DFT results

4H-silicon carbide (P6$_{3}$mc), iridium replacing silicon, 4H polytype, charge -1, spin 1, on the hexagonal site of Si, about Cs symmetry, nucleus: Ir with 4 C at 2.01 to 2.08 Å, part of the defect and with the most spin by DD-PBE0 on HSE06 geometries (remark: the ground state is unsure) => atomic spin population (Voronoi partitioning) 0.784 electrons
diamond cubic silicon, pair made of a monovacancy and a substitutional bismuth atom, charge +1, spin 1, about Cs symmetry, nucleus: Si with 4 Si at 2.36 Å, 5.92 Å from the atom with the most spin, mean of 2 alike by r2SCAN on HSE06 geometries (remark: the ground state is unsure) => atomic spin population (Voronoi partitioning) 0.017 electrons
o-hafnium dioxide (Pca2$_{1}$), pair made of zirconium replacing hafnium and tantalum replacing hafnium, charge 0, spin 1/2, about C1 symmetry, nucleus: Hf with 7 O at 2.04 to 2.25 Å, 3.52 Å from the atom with the most spin by HSE06 hybrid DFT (remark: the electron may be partly the host's own) => atomic spin population (Voronoi partitioning) 0.002 electrons, d-orbital spin population in the atom's PAW sphere 0.001 electrons
hafnon (hafnium orthosilicate), pair made of phosphorus replacing silicon and phosphorus replacing silicon, charge +1, spin 1/2, about C1 symmetry, nucleus: P with 4 O at 1.54 Å, part of the defect, 3.47 Å from the atom with the most spin by HSE06 hybrid DFT (remark: this charge is never the stable one) => atomic spin population (Voronoi partitioning) 0.002 electrons
zinc-blende GaAs (F-43m), interstitial Ta, charge +1, spin 1, about C3v symmetry, nucleus: Ga with 4 As at 2.39 to 2.61 Å and 1 Ta at 2.52 Å, 2.52 Å from the atom with the most spin by PBEsol on HSE06 geometries => atomic spin population (Voronoi partitioning) 0.014 electrons
zinc-blende SiGe (F-43m), Mn on Si's site, an ordered alloy, charge +1, spin 1, about Td symmetry, nucleus: Si with 4 Ge at 2.40 Å, 6.8 Å from the atom with the most spin, mean of 12 alike by PBEsol on HSE06 geometries (remark: may be spin-contaminated) => atomic spin population (Voronoi partitioning) -0.003 electrons
beta-silicon nitride (P6$_{3}$/m), pair made of antisite silicon on the nitrogen sublattice and boron replacing silicon, charge +1, spin 1/2, on the N site with 3 Si at a mean 1.73 Å, about C1 symmetry, nucleus: Si with 1 N at 1.94 Å, 1 B at 2.17 Å and 2 Si at 2.21 Å, part of the defect and with the most spin by DD-PBE0 on HSE06 geometries => atomic spin population (Voronoi partitioning) 0.348 electrons
monoclinic zirconium oxide, pair made of an interstitial fluorine atom and niobium replacing zirconium, charge +1, spin 1/2, about C1 symmetry, nucleus: F with 2 O at 2.11 to 2.36 Å and 3 Zr at 2.25 to 2.44 Å, part of the defect, 2.11 Å from the atom with the most spin by r2SCAN on HSE06 geometries (remark: a lower, rearranged state exists) => atomic spin population (Voronoi partitioning) 0.093 electrons
α-aluminium oxide (R$\bar{3}$c), pair made of zirconium replacing aluminum and lanthanum replacing aluminum, charge -1, spin 1, about C1 symmetry, nucleus: Zr with 6 O at 2.08 to 2.24 Å, part of the defect and with the most spin by PBEsol on HSE06 geometries => atomic spin population (Voronoi partitioning) 1.031 electrons
ordered Hf$_{0.5}$Zr$_{0.5}$O$_{2}$ (Pc), pair made of nitrogen replacing oxygen and fluorine replacing oxygen, polar orthorhombic phase, Hf and Zr in alternate (001) planes, charge +1, spin 1/2, on the O site with 1 Hf and 2 Zr at a mean 2.11 Å and the O site with 2 Hf and 1 Zr at a mean 2.11 Å, about C1 symmetry, nucleus: Hf with 5 O at 2.04 to 2.20 Å, 1 N at 2.17 Å and 1 F at 2.31 Å, 2.17 Å from the atom with the most spin by PBEsol on HSE06 geometries (remark: this charge is never the stable one) => atomic spin population (Voronoi partitioning) -0.006 electrons